DFT results

tetragonal CoAu<sub>2</sub>Zn<sub>5</sub> in I4/mmm, (100) surface, 9.8 Å slab by r2SCAN meta-GGA => surface energy 1.3 J/m^2
tetragonal Ir<sub>2</sub>CoNi in I-4m2, (100) surface, 7.2 Å slab by BEEF-vdW (remark: doubtful: it includes the strain energy of another functional's geometry) => surface energy 2.6 J/m^2
tetragonal BaMnPF in P4/nmm, (100) surface, 7.9 Å slab by mBEEF (remark: doubtful: it includes the strain energy of another functional's geometry) => surface energy 0.7 J/m^2
hexagonal Ag<sub>3</sub>Sn in P6<sub>3</sub>/mmc, (0001) surface, 4.7 Å slab by WC => surface energy 0.9 J/m^2
hexagonal Ag<sub>5</sub>Se in P-62m, (10-10) surface, 13.1 Å slab by DFT-LDA (remark: doubtful: it includes the strain energy of another functional's geometry) => surface energy 1.0 J/m^2
tetragonal CdSn<sub>4</sub>Te<sub>5</sub> in I4/mmm, (100) surface, 8.8 Å slab by BEEF-vdW (remark: doubtful: it includes the strain energy of another functional's geometry) => surface energy 0.2 J/m^2
orthorhombic KLiO in Cmce, (010) surface, 9.5 Å slab by r2SCAN+D4 => surface energy 1.0 J/m^2
tetragonal Ti<sub>4</sub>RhAg in P4/mmm, (110) surface, 8.5 Å slab by HSE06 hybrid DFT (remark: doubtful: it includes the strain energy of another functional's geometry) => surface energy 2.2 J/m^2
tetragonal Pt<sub>4</sub>AuCu in P4/mmm, (110) surface, 9.8 Å slab by r2SCAN+SOC => surface energy 1.9 J/m^2
monoclinic FePtNi in C2, (100) surface, 8.5 Å slab by HSE06 hybrid DFT (remark: doubtful: it includes the strain energy of another functional's geometry) => surface energy 1.7 J/m^2
hexagonal La<sub>3</sub>RuIn in P6<sub>3</sub>/mmc, (10-10) surface, 6.5 Å slab by PET-OMat-S (machine-learned potential) => surface energy 0.4 J/m^2
tetragonal Nb<sub>2</sub>MoZn in P4/mmm, (110) surface, 9.2 Å slab by DFT (PBEsol) => surface energy 2.4 J/m^2
cubic Rb<sub>2</sub>LaOsO<sub>6</sub> in Fm-3m, (110) surface, 9.0 Å slab by r2SCAN meta-GGA => surface energy 0.8 J/m^2
orthorhombic CaH<sub>2</sub>F<sub>4</sub> in Fddd, (010) surface, 12.6 Å slab by HSE06 hybrid DFT => surface energy 0.4 J/m^2
CaHgO2 in P63/mmc, (11-20) surface, 8.9 Å film by SOGGA (remark: doubtful: it includes the strain energy of another functional's geometry) => surface energy 0.6 J/m^2
CaPtZn3 in Cmcm, (110) surface, 5.1 Å film by DFT (PBEsol) => surface energy 1.0 J/m^2
orthorhombic LaPtGa<sub>2</sub> in Cmcm, (100) surface, 8.7 Å slab by r2SCAN meta-GGA => surface energy 1.2 J/m^2
tetragonal Co<sub>8</sub>Al in I4/mmm, (101) surface, 9.4 Å slab by MEAM (force field) => surface energy 2.0 J/m^2
antifluorite Rb2O in Fm-3m, (110) surface, 19.0 Å film by PET-OMat-S (machine-learned potential) => surface energy 0.2 J/m^2
rhombohedral SrMgSe<sub>2</sub> in R-3m, (11-20) surface, 10.3 Å slab by HSE06 hybrid DFT => surface energy 0.7 J/m^2
rhombohedral Ca<sub>2</sub>NH (dicalcium nitride hydride) in R-3m, (11-20) surface, 7.1 Å slab by PET-OMat-S (machine-learned potential) => surface energy 1.0 J/m^2
cubic HfTiMoNi in F-43m, (110) surface, 6.6 Å slab by r2SCAN meta-GGA => surface energy 2.3 J/m^2
GaB2As2Sb in Imm2, (100) surface, 3.5 Å film by r2SCAN meta-GGA => surface energy 0.6 J/m^2
tetragonal Sr<sub>2</sub>Mn<sub>3</sub>As<sub>2</sub>O<sub>2</sub> in I4/mmm, (100) surface, 5.8 Å slab by r2SCAN meta-GGA (remark: doubtful) => surface energy 1.2 J/m^2
tetragonal Ba<sub>3</sub>Lu<sub>2</sub>O<sub>6</sub> in I4/mmm, (101) surface, 12.6 Å slab by r2SCAN meta-GGA => surface energy 0.8 J/m^2
orthorhombic Ag<sub>2</sub>SnS<sub>2</sub>Te in Cmc2<sub>1</sub>, (100) surface, 18.4 Å slab by DFT-LDA (remark: doubtful: it includes the strain energy of another functional's geometry) => surface energy 0.2 J/m^2
Cu3SbTe4 in I-42m, (100) surface, 12.1 Å film by r2SCAN meta-GGA => surface energy 0.5 J/m^2
rhombohedral AlBAs<sub>2</sub> in R3m, (11-20) surface, 5.5 Å slab by optB88-vdW (remark: doubtful: it includes the strain energy of another functional's geometry) => surface energy 0.9 J/m^2
orthorhombic CaMg<sub>2</sub>S<sub>3</sub> in Immm, (010) surface, 8.1 Å slab by PET-OMat-S (machine-learned potential) => surface energy 0.4 J/m^2
monoclinic Mg<sub>3</sub>Ag<sub>2</sub>Ga<sub>9</sub> in C2/m, (010) surface, 9.6 Å slab by HSE12 (remark: doubtful: it includes the strain energy of another functional's geometry) => surface energy 0.9 J/m^2
cubic HfRhPdSn in F-43m, (110) surface, 4.6 Å slab by DFT-LDA (remark: doubtful: it includes the strain energy of another functional's geometry) => surface energy 1.6 J/m^2
orthorhombic ordered K<sub>0.6</sub>Na<sub>0.4</sub>I in Immm, (010) surface, 10.3 Å slab by DFT (PBEsol) => surface energy 0.1 J/m^2